Task: estimate the DFT-r2SCAN result for the ordered W$_{0.75}$Mo$_{0.25}$(010) surface (Immm, #71) (thickness t = 6.7 Å).
Answer: electronic density of states near the Fermi level (within about 0.2 eV) 0.723 states/eV per atom

Q: What does DFT (LDA) give for P incorporated on the B sublattice (P$_{\mathrm{B}}$) in AlB2-type VB$_{2}$ (P6/mmm, #191) (site fraction 1/16)?
A: The electronic density of states near the Fermi level (within about 0.4 eV) is 0.451 states/eV per atom.

Q: What does HSE06@PBE give for the (11-20) surface of AlBN2 (R3m) (8.5 Å film)?
A: The IP is 5.9 eV.

Q: What does revPBE give for the (110) surface of zinc-blende InSb (F-43m) (7.0 Å film)?
A: The calculated min. direct gap is 0.894 eV.
Experimentally, bulk InSb (cubic, F-43m) has a band gap of 0.18 eV (300 K).

Task: estimate the PW91 result for Ti$_{2}$ZnSn (Pmmm, #47).
Answer: electronic density of states near the Fermi level (within about 0.2 eV) 0.760 states/eV per atom

Task: estimate the DFT (LDA) result for InAlO$_{3}$ (C2/m, #12).
Answer: mean interatomic distance between indium and its 4 nearest neighbouring atoms 2.081 Å

Q: What does DFT-HSE06 give for a (001)-oriented slab of BaCl$_{2}$ (thickness ≈ 9 Å, F substituted for the outermost Cl)?
A: The calculated min. direct gap is 5.996 eV.

Q: What does DFT-PBEsol give for an isolated sheet of BN (P-6m2, #187) (layer count 4) (remark: doubtful)?
A: The IP is 5.9 eV.